Calculated properties

compound  case  theory  remark  result
noncentrosymmetric orthorhombic Pca2₁ polymorph of HfO₂  epitaxially strained to the (011) plane of the polar phase at +1% biaxial strain, in its own lowest-energy orientation  r2SCAN  not checked against measurements  minimum pseudocubic lattice parameter 5.032 Å; intermediate pseudo-cubic cell parameter 5.068 Å; longest cell edge in the pseudocubic setting 5.299 Å
α-cristobalite SiO2(101) with 4.9 single silanols per nm²  reaction O-SiPh(OMe)2* + H2O → O-Si(OH)(OMe)2* + C6H6 (co-reactant's ligand exchange; following O-H* + SiPh(OMe)3 → O-SiPh(OMe)2* + MeOH; the grafted Si is bonded to one O of the surface), 1.63 nm² cell  rev-vdW-DF2//r2SCAN+rVV10  not checked against measurements  adsorption energy prior to reaction, negative for binding -0.67 eV; ΔE_rxn from the separated reactants to the separated products -0.78 eV; energy of the separated products relative to the separated reactants, at the best site found -0.99 eV; reaction energy ΔE, separated reactants → adsorbed products (before desorption) -1.09 eV; product desorption energy 0.31 eV
aqueous cleavage of the Si-F bond of Si(OSiH3)3-F (a cluster model of fluorinated SiO2) by water (helped by NH4⁺)  3 additional explicit water molecules, 1 M etchant, associative pathway, not the lowest path found  ωB97M-V/C-PCM//B3LYP-D4  this method missed its lab check  largest free energy barrier at 25 °C measured from the reactants or any preceding minimum 101.7 kJ/mol
amorphous In-Ga-Zn-O (In:Ga:Zn = 3:2:1)  O atom (bonded to 1 In, 2 Ga and 1 Zn; to 1 In, 1 Ga and 1 Zn without the defect; 2.60 Å from the defect) at interstitial H (charge -1; as H on metal; nearest metals Ga at 1.6 Å, In at 2.5 Å, In at 2.7 Å, Ga at 3.2 Å and Ga at 3.3 Å)  r2SCAN  not checked against measurements; a learned potential made the glass; usually not the lowest form at this charge; includes a lasting rearrangement of the glass; without the cell's charged background, about 0.2 eV higher per unit of positive charge; with the core hole its sign may differ  initial-state O 1s core-level shift (CLS) from the mean O binding energy in the defect-free film -0.15 eV; O 1s binding energy shift in the initial-state approximation, relative to the same atom without the defect 0.34 eV
H-terminated Si(111) (one H per top Si atom) with 2.6 H per nm² replaced by I  1.15 nm² surface cell  r2SCAN+rVV10  -  N_broken (back bonds, per cell) 0.0
amorphous In-Ga-Zn-O (In:Ga:Zn = 1:2:1)  Ga atom (with a share of the trapped electrons; neighbours O at 1.84, 1.84 and 1.89 Å; nearest metal In at 2.59 Å; 1.61 Å from the defect) at an O vacancy (charge 0; the missing O was bonded to 1 In, 1 Ga and 1 Zn; nearest metals Ga at 1.6 Å, Zn at 1.8 Å, In at 2.0 Å, Zn at 3.4 Å and Ga at 3.5 Å)  HSE06 ΔSCF on r2SCAN geometries  not checked against measurements; a learned potential made the glass  Ga 2p XPS binding energy shift vs. the mean over Ga atoms in the defect-free film -0.62 eV
a 6-atom Bi cluster on monolayer h-BN  lowest form found, unreacted with the surface  r2SCAN+rVV10  this method missed its lab check; the program warned about an electronic state  energy cost of splitting off one atom as an isolated adatom 2.33 eV
amorphous indium-gallium oxide (2:1 In:Ga)  O atom (bonded to 2 In and 1 Ga; to 1 In and 2 Ga without the defect; 3.71 Å from the defect) at an O vacancy (charge 0; the missing O was bonded to 1 In and 2 Ga; nearest metals In at 1.7 Å, Ga at 1.8 Å, Ga at 2.5 Å, Ga at 3.3 Å and In at 3.4 Å)  LAK on r2SCAN geometries  such values missed their lab check; a learned potential made the glass; includes a lasting rearrangement of the glass  C_Q (e²qQ/h) of ¹⁷O 6.05 MHz
a bilayer of WSSe (S-W-Se from the bottom) on MoSe2 midway between AbA BaB and AbA CbC stacking  sites lettered from the bottom, anions in capitals, strained to a common lattice  RPA@PBEsol on r2SCAN+rVV10 geometries  not checked against measurements; sensitive to the layer spacing, which this method didn't relax  total energy referenced to the AbA BaB-stacked structure 21.67 meV per unit cell
a-MoO₃ surface (4.1 OH nm⁻²) representing the native oxide of molybdenum  reaction O-H* + MoO2Cl2 → O-MoO2Cl* + HCl at a full inhibitor layer of aniline (bound by aniline + OH* → C6H6N* + H2O; 2.7 per nm²), less one molecule per cell,, 1.46 nm² supercell  rev-vdW-DF2//r2SCAN+rVV10  not checked against measurements; from a constrained structure, not a true saddle; one patch of a glass that a learned potential made  transition-state level, with the zero of energy at the separated reactants -0.02 eV; transition-state destabilization by the inhibitor (positive if raised), inhibited minus uninhibited surface at their respective best sites -0.18 eV
Sb-doped 4H-SiC (P6₃mc, 3.0×10²¹ cm⁻³, 6.25% of C sites substituted)  periodically repeated neutral dopants, h site coordinated by 4 Si, r2SCAN lattice constants of the pristine host, site symmetry 3m, no SOC  HSE06 on r2SCAN geometries  not checked against measurements; another form is close in energy, and other methods may prefer it; one dopant per cell can't show mixed charge states  number of free carriers each dopant contributes to the host bands 0.00
zinc-blende indium monophosphide  interstitial H atom neighboring O substituting for P (Hᵢ–O_P), in the q = +2 charge state  r2SCAN  -  Bader atomic charge at a single In site (distance to defect centre: 4.2 Å) 0.79 e; average net Bader charge of 4 phosphorus atoms at a distance of 4.2 Å from the defect centre -0.81 e; Bader atomic charge at a single P site (distance to defect centre: 5.1 Å) -0.81 e; average net Bader charge of 2 phosphorus atoms at a distance of 5.2 Å from the defect centre -0.81 e
bare Ir(111) surface  Cl atom (in Cl3OW; bonded to W) of reacted WOCl4 (split into Cl3OW (on Ir) and Cl (on Ir)), adsorption density 0.98 nm⁻²  RPBE ΔSCF on r2SCAN+rVV10 geometries  its lab check passed, but had no case like this; other products may be lower; a charge-transfer final state, so the main line may lie higher  Cl 2p3/2 core-level binding energy relative to EF (calibrated against one experimental peak) 198.48 eV
reaction Ti(CH3CH(CH2)CH3)Cl3* → Ti(CH3C(CH2)CH3)Cl3* + H* on Al-terminated γ-TiAl(110)  -  r2SCAN+rVV10//rev-vdW-DF2  the same calculation in rev-vdW-DF2 missed its lab check; the slab's lower magnetic state isn't used; further bonds break past the saddle  activation barrier relative to the adsorbed reactant 0.74 eV
Cl-terminated Ge(111)  reaction GeH2(g) + Cl* → GeH2Cl* (insertion in a surface bond) at a surface Ge atom, 1.25 nm² surface cell  r2SCAN+rVV10  other bonds change too  length of the newly formed Ge-Ge bond in the product 2.48 Å; interatomic distance of the newly created Ge-Cl bond in the reaction product 2.14 Å
low-density a-InGaZnO₄ model with ρ = 5.53 g·cm⁻³  O atom (bonded to 1 In, 1 Ga and 1 Zn; to 2 In, 1 Ga and 1 Zn without the defect; 2.19 Å from the defect) at an O vacancy holding one H (charge +1; as H on metal; the missing O was bonded to 2 In and 1 Ga; nearest metals In at 2.1 Å, In at 2.2 Å, Ga at 2.9 Å, Zn at 3.8 Å and Zn at 4.1 Å)  LAK on r2SCAN geometries  such values missed their lab check; a learned potential made the glass  C_Q (e²qQ/h) of ¹⁷O 4.08 MHz
cubic aluminum monophosphide  interstitial Si atom (Siᵢ)  r2SCAN  the spin is unsure; a lower state may be missing; this charge state isn't settled  on-site magnetic moment of Si in the +1 charge state, integrated over the PAW sphere 0.03 μB
hydroxylated monoclinic ZrO2(-111), with 4.5 bridging OH per nm²  reaction Ru(tmm)(CO)3 → Ru(tmm)(CO)2* + CO (Ru(tmm)(CO)3 = tricarbonyl(trimethylenemethane)ruthenium) at a full inhibitor layer of 3-hexyne (bound by hexyne + H* → C6H11*; 3.0 per nm²), 1.33 nm² cell, gas at 10 Pa  transition-state theory on rev-vdW-DF2//r2SCAN+rVV10  not checked against measurements; from a constrained structure, not a true saddle; with estimated vibrations  kB T² d ln k/dT for the reaction from the adsorbed state at 250 °C 4.37 eV; log k (base 10, k in s⁻¹) for the surface reaction from the adsorbed state at 250 °C -29.2; log10 of the reaction probability per surface collision at 250 °C -44.3
surface reaction Si₃H₈* → SiH₃SiH₂* + SiH₃* on the Si termination of TiSi(210) indexed with b < c < a  -  r2SCAN+rVV10//rev-vdW-DF2  the same calculation in rev-vdW-DF2 missed its lab check; an adsorbate has partly split; it probably has a faster way to split  activation barrier relative to the adsorbed reactant 0.23 eV
the reaction N2H4* → 2 NH2* on Rh(111) precovered with 6.0 Cl per nm²  1.01 nm² cell  r2SCAN+rVV10//rev-vdW-DF2  the same calculation in rev-vdW-DF2 missed its lab check on clean surfaces' barriers; the barrier may be too low, as DFT didn't follow the whole path; any barrier to entering the layer is left out; the slab's lower magnetic state isn't used  transition-state energy relative to the gas-phase reactant -1.07 eV
isolated system of one neutral calcium atom and one neutral tellurium atom  lowest-energy electronic state found  scalar-relativistic r2SCAN  -  gap from the lowest to the next electron configuration found with the atoms 1 Å apart 0.83 eV; gap from the lowest to the next electron configuration found with the atoms 1.1 Å apart 0.73 eV; gap from the lowest to the next electron configuration found with the atoms 1.2 Å apart 0.24 eV; gap from the lowest to the next electron configuration found with the atoms 1.3 Å apart 0.79 eV; gap from the lowest to the next electron configuration found with the atoms 1.4 Å apart 0.03 eV; gap from the lowest to the next electron configuration found with the atoms 1.5 Å apart 0.53 eV
(Zn, Mo) co-doped layered hexagonal GaN with 6.25% Zn and 2.08% Mo on the cation sites, layers held flat  fully relaxed, single Ga₄₄Zn₃MoN₄₈ SQS  LDA  the same calculation in HSE06 missed its lab check  calculated energy band gap (counting any defect levels) 1.06 eV
gas-phase dissociation SnEt3⁺ → SnEt2 + C2H5⁺  -  ωB97M-V//ωB97X-D3(BJ)  not checked against measurements  D(0 K) 3.41 eV
clean GaAs(111)B-2×2  reaction Al(CH3)3(g) → Al(CH3)2* + CH3* (dissociative adsorption) at two atoms of one trimer (bare As and bare As), 1.66 nm² cell  HSE06-D3(BJ)//r2SCAN+rVV10  not checked against measurements  adsorption energy prior to reaction, negative for binding -0.80 eV; E(product) − E(separated reactants) -1.21 eV